{"formula": "Cu2SnSe2Te", "sg": "No. 44", "xc": "MACE-MPA-0 (machine-learned potential)", "average volume per atom [A^3/atom]": 25.8}
{"formula": "Co5Pd", "sg": "No. 123", "xc": "DFT-PBEsol", "average volume per atom [A^3/atom]": 11.2}